Simulation summary

Task: estimate the r2SCAN result for Ca$_3$Zn$_2$O$_5$ (#166).
Answer: net spin moment 0.00 Bohr magnetons per atom

Q: What does r2SCAN give for Ca$_2$SiO$_4$ (#111)?
A: The net spin moment is 0.00 Bohr magnetons per atom.

Task: estimate the r2SCAN result for Hf$_2$Ir$_6$B (#225).
Answer: net spin moment 0.00 Bohr magnetons per atom

Q: What does r2SCAN+rVV10 give for Rb$_3$SbTe$_4$ (#161)?
A: The net spin moment is 0.00 Bohr magnetons per atom.

Task: estimate the r2SCAN+rVV10 result for NiAuNO$_5$ (#2) (remark: the magnetic order is undecided).
Answer: net spin moment 0.16 Bohr magnetons per atom

Task: estimate the r2SCAN+rVV10 result for Cu$_4$SnTe$_4$ (#12).
Answer: net spin moment 0.00 Bohr magnetons per atom

Task: estimate the r2SCAN result for neodymium ruthenium oxide (NdRu2O5) (No. 15) (remark: 4f moments left out).
Answer: net spin moment 0.00 Bohr magnetons per atom

Task: estimate the r2SCAN+rVV10 result for Ti$_2$SeS$_2$ (#2).
Answer: net spin moment 0.00 Bohr magnetons per atom

Q: What does r2SCAN+rVV10 give for Bi2Cu2Se5 (P63/mmc)?
A: The net spin moment is 0.00 Bohr magnetons per atom.

Task: estimate the r2SCAN+rVV10 result for Pr$_2$Cd$_3$Sb$_4$ (#156) (remark: 4f moments left out).
Answer: net spin moment 0.00 Bohr magnetons per atom

Q: What does r2SCAN+rVV10 give for Mn2VS4 (Pnma) (remark: the magnetic order is undecided)?
A: The net spin moment is 0.86 Bohr magnetons per atom.

Task: estimate the r2SCAN+U result for W$_5$O$_{12}$ (#60).
Answer: net spin moment 0.00 Bohr magnetons per atom

Q: What does r2SCAN give for CoGaB (#11)?
A: The net spin moment is 0.00 Bohr magnetons per atom.

Q: What does r2SCAN+rVV10 give for HfInPo (#129)?
A: The net spin moment is 0.00 Bohr magnetons per atom.

Q: What does r2SCAN give for TaMn7Ni8As8 (F-43m)?
A: The net spin moment is 1.25 Bohr magnetons per atom.

Task: estimate the r2SCAN result for Sc$_2$Re (#6) (remark: the magnetic order is undecided).
Answer: net spin moment 0.30 Bohr magnetons per atom

Q: What does r2SCAN give for V$_3$W$_5$Cu$_2$ (#57) (remark: the magnetic order is undecided)?
A: The net spin moment is 0.00 Bohr magnetons per atom.

Q: What does r2SCAN give for ZnInHfN$_3$ (#36)?
A: The net spin moment is 0.00 Bohr magnetons per atom.

Task: estimate the r2SCAN+rVV10 result for Hg$_5$GaP$_2$O (#29).
Answer: net spin moment 0.00 Bohr magnetons per atom

Task: estimate the r2SCAN+rVV10 result for Ti$_2$VMoTe$_5$ (#107) (remark: the magnetic order is undecided).
Answer: net spin moment 0.14 Bohr magnetons per atom

Task: estimate the r2SCAN+rVV10 result for Mn$_3$CP (#63).
Answer: net spin moment 0.00 Bohr magnetons per atom

Q: What does r2SCAN+rVV10 give for GeV$_3$OS$_4$ (#55)?
A: The net spin moment is 0.00 Bohr magnetons per atom.

Q: What does r2SCAN give for Ag2HfO3 (R3)?
A: The net spin moment is 0.00 Bohr magnetons per atom.

Q: What does r2SCAN+rVV10 give for VPdSb2 (P-3m1)?
A: The net spin moment is 0.00 Bohr magnetons per atom.